Computed values

K2WCl4I2 (space group I4/mmm) was studied in LAK, where its formation energy per atom equals -1.34 eV/atom. TaY2P3O (space group Immm, no. 71) was studied in HSE, where its formation energy per atom equals -1.51 eV/atom. Within HSE, Ba4Sr3MgGe4 (space group Pm) is found to have a formation energy per atom of -0.57 eV/atom. AlIn2AsN4 (space group Pm, no. 6) was studied in PET-MAD-S 1.6 (machine-learned potential), where its formation energy per atom equals -0.17 eV/atom. C22I14 (space group C2/m, no. 12) was studied in PET-MAD-S 1.6+D3(BJ) (machine-learned potential), where its formation energy per atom equals 0.36 eV/atom. Ag2MnCl4 (space group I-4) was studied in r²SCAN, where its formation energy per atom equals -0.99 eV/atom. Sc3S2 (space group R-3m, no. 166) was studied in SCAN (remark: doubtful: it includes the strain energy of another functional's geometry), where its formation energy per atom equals -1.70 eV/atom. ZrSeTe (space group I212121, no. 24) was studied in HSE, where its formation energy per atom equals -0.94 eV/atom.